Relaxed structures from a DFT study of these cases:
- perovskite BaTiO3 with 1 Pb for Ba in 8 formula units; stress-free
- perovskite PbTiO3; stress-free

They can include metastable forms, forms that only their symmetry keeps from distorting, and reference structures, such as a clean host or a free molecule. Many lattices were held, and may come from another functional. Learned potentials proposed many of the starting structures, and made any amorphous part.

A crystal, started in the perovskite structure (Ba7PbTi8O24), relaxed in PBEsol with the lattice free:
{"group": "R3m", "cell": {"a": 11.253, "c": 13.842}, "sites": [["Ba", "3a", 0, 0, 0.4888], ["Ba", "9b", 0.001, 0.5005, 0.9902], ["Ba", "9b", 0.1673, 0.3346, 0.8233], ["O", "9b", 0.0825, 0.165, 0.6638], ["O", "9b", 0.0831, 0.1661, 0.1648], ["O", "9b", 0.1657, 0.0829, 0.8322], ["O", "9b", 0.1698, 0.0849, 0.3306], ["O", "18c", 0.0016, 0.2503, 0.9968], ["O", "18c", 0.0029, 0.2521, 0.4971], ["Pb", "3a", 0, 0, 0.9777], ["Ti", "3a", 0, 0, 0.2323], ["Ti", "3a", 0, 0, 0.7344], ["Ti", "9b", 0.0004, 0.5002, 0.2352], ["Ti", "9b", 0.0023, 0.5012, 0.734]]}

A crystal, started in the perovskite structure (Ba7PbTi8O24), relaxed in r2SCAN+rVV10 with the lattice free:
{"group": "R3m", "cell": {"a": 11.292, "c": 13.895}, "sites": [["Ba", "3a", 0, 0, 0.4889], ["Ba", "9b", 0.001, 0.5005, 0.9904], ["Ba", "9b", 0.1673, 0.3347, 0.8234], ["O", "9b", 0.0822, 0.1645, 0.664], ["O", "9b", 0.0828, 0.1655, 0.1647], ["O", "9b", 0.1658, 0.0829, 0.8326], ["O", "9b", 0.1705, 0.0852, 0.3307], ["O", "18c", 0.002, 0.2502, 0.9969], ["O", "18c", 0.0035, 0.2525, 0.4972], ["Pb", "3a", 0, 0, 0.9773], ["Ti", "3a", 0, 0, 0.2317], ["Ti", "3a", 0, 0, 0.734], ["Ti", "9b", 0.0003, 0.5001, 0.2349], ["Ti", "9b", 0.0026, 0.5013, 0.7336]]}

A crystal, started in the perovskite structure (Ba7PbTi8O24), relaxed in LDA with the lattice free:
{"group": "R3m", "cell": {"a": 11.142, "c": 13.677}, "sites": [["Ba", "3a", 0, 0, 0.4897], ["Ba", "9b", 0.0008, 0.5004, 0.9909], ["Ba", "9b", 0.1672, 0.3344, 0.824], ["O", "9b", 0.0828, 0.1656, 0.663], ["O", "9b", 0.0833, 0.1665, 0.1637], ["O", "9b", 0.1654, 0.0827, 0.8312], ["O", "9b", 0.1689, 0.0844, 0.3296], ["O", "18c", 0.001, 0.2499, 0.9959], ["O", "18c", 0.002, 0.2516, 0.4961], ["Pb", "3a", 0, 0, 0.9804], ["Ti", "3a", 0, 0, 0.2344], ["Ti", "3a", 0, 0, 0.7364], ["Ti", "9b", 0.0003, 0.5001, 0.237], ["Ti", "9b", 0.0019, 0.501, 0.736]]}
